DFT results

CaMgY2 [P4mm] / r²SCAN / lattice constant a: 3.657 Å / lattice constant c: 9.751 Å
Ca2LaAg2Ge2 [R-3m], (11-20) surface, 6.8 Å film / PET-OMat-S (machine-learned potential) / surface energy: 0.76 J/m²